First-principles data

- Al₂As₄GeHg (space group I-42m), temperature: 300: Boltzmann equation in r2SCAN mean lattice thermal conductivity at 300 K by the Boltzmann equation in r2SCAN 6.31 W/(m K), lattice thermal conductivity in its worst direction at 300 K by the Boltzmann equation in r2SCAN 5.46 W/(m K), ratio of the best direction's lattice thermal conductivity to the worst's at 300 K by the Boltzmann equation in r2SCAN 1.23, mean width of the phonons, as a share of their frequency, at 300 K by the Boltzmann equation in r2SCAN 0.85 %, share of the lattice thermal conductivity that is tunnelling between modes at 300 K by the Boltzmann equation in r2SCAN 1.17 %
- BaCdSb₂Zn (space group Pnma), temperature: 300: Boltzmann equation in r2SCAN+rVV10 mean lattice thermal conductivity at 300 K by the Boltzmann equation in r2SCAN 0.85 W/(m K), lattice thermal conductivity in its worst direction at 300 K by the Boltzmann equation in r2SCAN 0.49 W/(m K), ratio of the best direction's lattice thermal conductivity to the worst's at 300 K by the Boltzmann equation in r2SCAN 2.71, mean width of the phonons, as a share of their frequency, at 300 K by the Boltzmann equation in r2SCAN 3.21 %, share of the lattice thermal conductivity that is tunnelling between modes at 300 K by the Boltzmann equation in r2SCAN 16.20 %
- spinel magnesium orthogermanate, temperature: 300: Boltzmann equation in r2SCAN mean lattice thermal conductivity at 300 K by the Boltzmann equation in r2SCAN 34.37 W/(m K), lattice thermal conductivity in r2SCAN at 300 K in the worst direction 34.4 W/(m K), ratio of the best direction's lattice thermal conductivity to the worst's at 300 K by the Boltzmann equation in r2SCAN 1.00, mean width of the phonons, as a share of their frequency, at 300 K by the Boltzmann equation in r2SCAN 0.76 %, share of the lattice thermal conductivity that is tunnelling between modes at 300 K by the Boltzmann equation in r2SCAN 1.98 %
- Be₆PdPtTe₈ (space group Pmm2), temperature: 300: Boltzmann equation in r2SCAN+rVV10 mean lattice thermal conductivity at 300 K by the Boltzmann equation in r2SCAN 18.75 W/(m K), lattice thermal conductivity in r2SCAN with dispersion forces at 300 K in the worst direction 6.06 W/(m K), ratio of the lattice thermal conductivity in r2SCAN with dispersion forces at 300 K in the best direction to that in the worst 4.2, mean width of the phonons, as a share of their frequency, in r2SCAN with dispersion forces at 300 K 0.3 %, share of the lattice thermal conductivity that is tunnelling between modes at 300 K by the Boltzmann equation in r2SCAN 0.58 %
- 2H-cuprous aluminate (space group P6₃/mmc), temperature: 300, grain: 1000: Boltzmann equation in r2SCAN mean lattice thermal conductivity at 300 K by the Boltzmann equation in r2SCAN 63.88 W/(m K), lattice thermal conductivity in its worst direction at 300 K by the Boltzmann equation in r2SCAN 55.22 W/(m K), ratio of the best direction's lattice thermal conductivity to the worst's at 300 K by the Boltzmann equation in r2SCAN 1.47, mean width of the phonons, as a share of their frequency, at 300 K by the Boltzmann equation in r2SCAN 1.39 %, share of the lattice thermal conductivity that is tunnelling between modes at 300 K by the Boltzmann equation in r2SCAN 0.35 %, mean lattice thermal conductivity in grains of 1000 nm at 300 K by the Boltzmann equation in r2SCAN 50.02 W/(m K); vs experiment: CuAlO2 (delafossite, R-3m): thermal conductivity = 3.5 W/(m K) (298 K)
- Ga₄O₁₂Si₃ (space group I-42d), temperature: 300: Boltzmann equation in r2SCAN mean lattice thermal conductivity at 300 K by the Boltzmann equation in r2SCAN 9.80 W/(m K), lattice thermal conductivity in r2SCAN at 300 K in the worst direction 8.00 W/(m K), ratio of the best direction's lattice thermal conductivity to the worst's at 300 K by the Boltzmann equation in r2SCAN 1.34, mean width of the phonons, as a share of their frequency, at 300 K by the Boltzmann equation in r2SCAN 1.21 %, share of the lattice thermal conductivity that is tunnelling between modes at 300 K by the Boltzmann equation in r2SCAN 6.16 %
- Al₆O₁₂W (space group P-1), temperature: 300: Boltzmann equation in r2SCAN mean lattice thermal conductivity at 300 K by the Boltzmann equation in r2SCAN 8.92 W/(m K), lattice thermal conductivity in r2SCAN at 300 K in the worst direction 5.70 W/(m K), ratio of the best direction's lattice thermal conductivity to the worst's at 300 K by the Boltzmann equation in r2SCAN 2.20, mean width of the phonons, as a share of their frequency, at 300 K by the Boltzmann equation in r2SCAN 1.35 %, share of the lattice thermal conductivity that is tunnelling between modes at 300 K by the Boltzmann equation in r2SCAN 9.85 %
- Li2CuVSe2S2 (space group Cmm2), temperature: 300: Boltzmann equation in r2SCAN mean lattice thermal conductivity at 300 K by the Boltzmann equation in r2SCAN 4.99 W/(m K), lattice thermal conductivity in r2SCAN at 300 K in the worst direction 2.42 W/(m K), ratio of the lattice thermal conductivity in r2SCAN at 300 K in the best direction to that in the worst 4, mean width of the phonons, as a share of their frequency, in r2SCAN at 300 K 2.5 %, share of the lattice thermal conductivity that is tunnelling between modes at 300 K by the Boltzmann equation in r2SCAN 1.35 %
- Pt2HfO6 (space group Pnnm), temperature: 300: Boltzmann equation in r2SCAN mean lattice thermal conductivity at 300 K by the Boltzmann equation in r2SCAN 30.01 W/(m K), lattice thermal conductivity in its worst direction at 300 K by the Boltzmann equation in r2SCAN 18.67 W/(m K), ratio of the best direction's lattice thermal conductivity to the worst's at 300 K by the Boltzmann equation in r2SCAN 2.59, mean width of the phonons, as a share of their frequency, at 300 K by the Boltzmann equation in r2SCAN 0.83 %, share of the lattice thermal conductivity that is tunnelling between modes at 300 K by the Boltzmann equation in r2SCAN 1.29 %
- O₅VY₂ (space group Pnma), temperature: 300: Boltzmann equation in r2SCAN (remark: without scattering by spins) mean lattice thermal conductivity at 300 K by the Boltzmann equation in r2SCAN 8.01 W/(m K), lattice thermal conductivity in r2SCAN at 300 K in the worst direction 6.10 W/(m K), ratio of the best direction's lattice thermal conductivity to the worst's at 300 K by the Boltzmann equation in r2SCAN 1.82
- CdGaSbS (space group Pmn21), temperature: 300: Boltzmann equation in r2SCAN mean lattice thermal conductivity at 300 K by the Boltzmann equation in r2SCAN 8.59 W/(m K), lattice thermal conductivity in its worst direction at 300 K by the Boltzmann equation in r2SCAN 7.08 W/(m K), ratio of the best direction's lattice thermal conductivity to the worst's at 300 K by the Boltzmann equation in r2SCAN 1.40, mean width of the phonons, as a share of their frequency, at 300 K by the Boltzmann equation in r2SCAN 1.18 %, share of the lattice thermal conductivity that is tunnelling between modes at 300 K by the Boltzmann equation in r2SCAN 0.53 %
- Cs2InAlSe4 (space group C2/c), temperature: 300: Boltzmann equation in r2SCAN mean lattice thermal conductivity at 300 K by the Boltzmann equation in r2SCAN 0.49 W/(m K), lattice thermal conductivity in its worst direction at 300 K by the Boltzmann equation in r2SCAN 0.32 W/(m K), ratio of the best direction's lattice thermal conductivity to the worst's at 300 K by the Boltzmann equation in r2SCAN 1.82, mean width of the phonons, as a share of their frequency, in r2SCAN at 300 K 3.4 %, share of the lattice thermal conductivity that is tunnelling between modes in r2SCAN at 300 K 24 %
- MgTe₈ (space group C2), temperature: 300: Boltzmann equation in r2SCAN+rVV10 mean lattice thermal conductivity at 300 K by the Boltzmann equation in r2SCAN 0.66 W/(m K), lattice thermal conductivity in its worst direction at 300 K by the Boltzmann equation in r2SCAN 0.35 W/(m K), ratio of the best direction's lattice thermal conductivity to the worst's at 300 K by the Boltzmann equation in r2SCAN 3.24, mean width of the phonons, as a share of their frequency, at 300 K by the Boltzmann equation in r2SCAN 4.81 %, share of the lattice thermal conductivity that is tunnelling between modes at 300 K by the Boltzmann equation in r2SCAN 16.03 %
- ordered Mg₀.₂₅Cd₀.₇₅Sb₂ (space group C222), temperature: 300: Boltzmann equation in r2SCAN+rVV10 mean lattice thermal conductivity at 300 K by the Boltzmann equation in r2SCAN 1.46 W/(m K), lattice thermal conductivity in its worst direction at 300 K by the Boltzmann equation in r2SCAN 1.14 W/(m K), ratio of the best direction's lattice thermal conductivity to the worst's at 300 K by the Boltzmann equation in r2SCAN 1.67, mean width of the phonons, as a share of their frequency, at 300 K by the Boltzmann equation in r2SCAN 2.30 %, share of the lattice thermal conductivity that is tunnelling between modes at 300 K by the Boltzmann equation in r2SCAN 6.68 %
- Mo₂O₄Rb (space group P1), temperature: 300: Boltzmann equation in r2SCAN mean lattice thermal conductivity at 300 K by the Boltzmann equation in r2SCAN 5.14 W/(m K), lattice thermal conductivity in its worst direction at 300 K by the Boltzmann equation in r2SCAN 2.23 W/(m K), ratio of the best direction's lattice thermal conductivity to the worst's at 300 K by the Boltzmann equation in r2SCAN 3.12, mean width of the phonons, as a share of their frequency, at 300 K by the Boltzmann equation in r2SCAN 1.37 %, share of the lattice thermal conductivity that is tunnelling between modes at 300 K by the Boltzmann equation in r2SCAN 4.75 %
- In₄S₃ (space group C2/m), temperature: 300: Boltzmann equation in r2SCAN mean lattice thermal conductivity at 300 K by the Boltzmann equation in r2SCAN 0.56 W/(m K), lattice thermal conductivity in its worst direction at 300 K by the Boltzmann equation in r2SCAN 0.36 W/(m K), ratio of the best direction's lattice thermal conductivity to the worst's at 300 K by the Boltzmann equation in r2SCAN 2.54, mean width of the phonons, as a share of their frequency, at 300 K by the Boltzmann equation in r2SCAN 4.86 %, share of the lattice thermal conductivity that is tunnelling between modes at 300 K by the Boltzmann equation in r2SCAN 29.97 %
- CsInTe₃Zn (space group C2/c), temperature: 300: Boltzmann equation in r2SCAN+rVV10 mean lattice thermal conductivity at 300 K by the Boltzmann equation in r2SCAN 0.36 W/(m K), lattice thermal conductivity in its worst direction at 300 K by the Boltzmann equation in r2SCAN 0.26 W/(m K), ratio of the best direction's lattice thermal conductivity to the worst's at 300 K by the Boltzmann equation in r2SCAN 1.63, mean width of the phonons, as a share of their frequency, in r2SCAN with dispersion forces at 300 K 6.7 %, share of the lattice thermal conductivity that is tunnelling between modes in r2SCAN with dispersion forces at 300 K 45 %
- Al₂CaLa₂O₇ (space group I4/mmm), temperature: 300: Boltzmann equation in r2SCAN mean lattice thermal conductivity at 300 K by the Boltzmann equation in r2SCAN 5.24 W/(m K), lattice thermal conductivity in r2SCAN at 300 K in the worst direction 3.90 W/(m K), ratio of the best direction's lattice thermal conductivity to the worst's at 300 K by the Boltzmann equation in r2SCAN 1.50, mean width of the phonons, as a share of their frequency, at 300 K by the Boltzmann equation in r2SCAN 4.68 %, share of the lattice thermal conductivity that is tunnelling between modes at 300 K by the Boltzmann equation in r2SCAN 15.10 %
- BiSb₃Te₆ (space group R-3m), temperature: 300: Boltzmann equation in r2SCAN+rVV10 mean lattice thermal conductivity at 300 K by the Boltzmann equation in r2SCAN 1.29 W/(m K), lattice thermal conductivity in its worst direction at 300 K by the Boltzmann equation in r2SCAN 0.62 W/(m K), ratio of the best direction's lattice thermal conductivity to the worst's at 300 K by the Boltzmann equation in r2SCAN 2.64, mean width of the phonons, as a share of their frequency, at 300 K by the Boltzmann equation in r2SCAN 3.29 %, share of the lattice thermal conductivity that is tunnelling between modes at 300 K by the Boltzmann equation in r2SCAN 19.44 %; vs experiment: thermal conductivity = 1.4 W/(m K) (single crystal, 3.5e+19 carriers per cm³, in the basal plane, 300 K, p-type)
- Au₂CuTaTe₄ (space group P-42m), temperature: 300: Boltzmann equation in r2SCAN mean lattice thermal conductivity at 300 K by the Boltzmann equation in r2SCAN 2.22 W/(m K), lattice thermal conductivity in its worst direction at 300 K by the Boltzmann equation in r2SCAN 2.16 W/(m K), ratio of the best direction's lattice thermal conductivity to the worst's at 300 K by the Boltzmann equation in r2SCAN 1.08, mean width of the phonons, as a share of their frequency, at 300 K by the Boltzmann equation in r2SCAN 2.81 %, share of the lattice thermal conductivity that is tunnelling between modes at 300 K by the Boltzmann equation in r2SCAN 1.60 %
- BeS₉Si₄ (space group P4₂/mnm), temperature: 300: Boltzmann equation in r2SCAN mean lattice thermal conductivity at 300 K by the Boltzmann equation in r2SCAN 4.76 W/(m K), mean width of the phonons, as a share of their frequency, at 300 K by the Boltzmann equation in r2SCAN 1.27 %, share of the lattice thermal conductivity that is tunnelling between modes at 300 K by the Boltzmann equation in r2SCAN 11.31 %
- MgGa2GeN4 (space group I-42m), temperature: 300: Boltzmann equation in r2SCAN mean lattice thermal conductivity at 300 K by the Boltzmann equation in r2SCAN 91.35 W/(m K), lattice thermal conductivity in r2SCAN at 300 K in the worst direction 91.0 W/(m K), ratio of the best direction's lattice thermal conductivity to the worst's at 300 K by the Boltzmann equation in r2SCAN 1.01, mean width of the phonons, as a share of their frequency, at 300 K by the Boltzmann equation in r2SCAN 0.41 %, share of the lattice thermal conductivity that is tunnelling between modes at 300 K by the Boltzmann equation in r2SCAN 0.13 %
- AlBeF₅ (space group C2/c), temperature: 300, grain: 20: Boltzmann equation in r2SCAN mean lattice thermal conductivity at 300 K by the Boltzmann equation in r2SCAN 8.32 W/(m K), lattice thermal conductivity in its worst direction at 300 K by the Boltzmann equation in r2SCAN 4.58 W/(m K), ratio of the best direction's lattice thermal conductivity to the worst's at 300 K by the Boltzmann equation in r2SCAN 2.52, mean width of the phonons, as a share of their frequency, at 300 K by the Boltzmann equation in r2SCAN 1.56 %, share of the lattice thermal conductivity that is tunnelling between modes at 300 K by the Boltzmann equation in r2SCAN 6.23 %, mean lattice thermal conductivity in r2SCAN at 300 K in grains of 20 nm 4.9 W/(m K)
- BBeGaO₄ (space group R3), temperature: 300: Boltzmann equation in r2SCAN mean lattice thermal conductivity at 300 K by the Boltzmann equation in r2SCAN 21.53 W/(m K), lattice thermal conductivity in its worst direction at 300 K by the Boltzmann equation in r2SCAN 18.33 W/(m K), ratio of the best direction's lattice thermal conductivity to the worst's at 300 K by the Boltzmann equation in r2SCAN 1.52, mean width of the phonons, as a share of their frequency, at 300 K by the Boltzmann equation in r2SCAN 0.59 %, share of the lattice thermal conductivity that is tunnelling between modes at 300 K by the Boltzmann equation in r2SCAN 1.89 %